Computed values

crystal, space group, functional, result
Ba2La2O5, "Pnma, No. 62", r2SCAN, 2p orbital population per O atom (occupied states) 5.0; normalized first moment of the occupied O 2p projected density of states about the VBM -1.44 eV
Cu4ZnFeGe2S8, "Amm2, No. 38", r2SCAN, 4s orbital population per Ge atom (occupied states) 1.3; normalized first moment of the occupied Ge 4s projected density of states about the VBM -10.77 eV; 4p orbital population per Ge atom (occupied states) 2.2; 3p orbital population per S atom (occupied states) 4.8; normalized first moment of the occupied S 3p projected density of states about the VBM -4.26 eV
K3LaSb2Te6, C2/m, r2SCAN+rVV10, 3p orbital population per K atom (occupied states) 6.0; normalized first moment of the occupied K 3p projected density of states about the VBM -13.79 eV; 5d orbital population per La atom (occupied states) 1.8; 4f orbital population per La atom (occupied states) 0.2; normalized first moment of the occupied La 4f projected density of states about the VBM -0.84 eV; 5s orbital population per Sb atom (occupied states) 2.0
MgH4C4O6, "C2/c, No. 15", r2SCAN, 1s orbital population per H atom (occupied states) 0.5; normalized first moment of the occupied H 1s projected density of states about the VBM -5.95 eV; 2p orbital population per C atom (occupied states) 2.2; normalized first moment of the occupied C 2p projected density of states about the VBM -5.82 eV; 2p orbital population per O atom (occupied states) 4.8; normalized first moment of the occupied O 2p projected density of states about the VBM -3.60 eV
YFeGa, "C2/m, No. 12", r2SCAN, 4p orbital population per Ga atom (occupied states) 2.5; centre of gravity of the occupied Ga 4p states with respect to the Fermi energy -2.48 eV
EuPdGe, P21/c, r2SCAN, 4s orbital population per Ge atom (occupied states) 1.3; centre of gravity of the occupied Ge 4s states with respect to the Fermi energy -8.85 eV; 4p orbital population per Ge atom (occupied states) 2.8; centre of gravity of the occupied Ge 4p states with respect to the Fermi energy -2.78 eV
Ag4BiF10, "I4/m, No. 87", r2SCAN, 2p orbital population per F atom (occupied states) 5.6; centre of gravity of the occupied F 2p states with respect to the Fermi energy -3.40 eV
AgHgPuO5, C2/c, r2SCAN, 5f orbital population per Pu atom (occupied states) 4.8; normalized first moment of the occupied Pu 5f projected density of states about the VBM -2.29 eV; 2p orbital population per O atom (occupied states) 4.6; normalized first moment of the occupied O 2p projected density of states about the VBM -3.00 eV
Y3Co6Sn5, "Immm, No. 71", r2SCAN, 5p orbital population per Sn atom (occupied states) 3.0; centre of gravity of the occupied Sn 5p states with respect to the Fermi energy -3.15 eV
BaBi2Nb2O9, I4/mmm, r2SCAN, 4d orbital population per Nb atom (occupied states) 2.5; normalized first moment of the occupied Nb 4d projected density of states about the VBM -3.83 eV; 2p orbital population per O atom (occupied states) 5.0; normalized first moment of the occupied O 2p projected density of states about the VBM -2.52 eV
TmNi2B2C, I4/mmm, r2SCAN, 2p orbital population per C atom (occupied states) 3.4; centre of gravity of the occupied C 2p states with respect to the Fermi energy -5.18 eV
Ta4MnFe3, "P4/mmm, No. 123", r2SCAN, 5d orbital population per Ta atom (occupied states) 4.0; centre of gravity of the occupied Ta 5d states with respect to the Fermi energy -2.84 eV; 3d orbital population per Mn atom (occupied states) 6.0; centre of gravity of the occupied Mn 3d states with respect to the Fermi energy -1.98 eV; 3d orbital population per Fe atom (occupied states) 6.8; centre of gravity of the occupied Fe 3d states with respect to the Fermi energy -2.19 eV